formula & system & functional & remark & shortest Ag-Cu distance from the solute [Å] & shortest Ag-Al distance from the solute [Å] & shortest Ag-C distance from the solute [Å] & Bader charge of the Ag solute [e] & Voronoi volume of the Ag solute [Å³] \\
\hline
Ag substituting for Al at the coincidence interface of Al-terminated θ-CuAl2(001) with two sheets of graphene & lowest-energy site, 1 solute per 1.08 nm², 3:20 surface-cell match, 15° rotation, graphene strained 3.5% and -0.4% & r2SCAN+rVV10 & an idealized interface, with no sites tried inside the graphene & 2.62 & 2.65 & 3.27 & -0.41 & 20.6 \\